Computed values

bixbyite-phase In2O3(111) after hydroxylation, with 3.4 OH/nm² in bridging positions, surface O atom (bonded to Mo of the adsorbate; 3.5 Å above the adsorbate-free surface's top heavy atom) beside reacted MoF6 (split into F5MoO (with O from the slab, on In) and F (on In)), at a coverage of 0.56/nm² by r²SCAN on r²SCAN+rVV10 geometries (remark: other products may be lower; less sure, as electrons probably drifted into a level that the hole pulls down) -> Bader charge of O (with the core hole, counting its charge) -0.47 e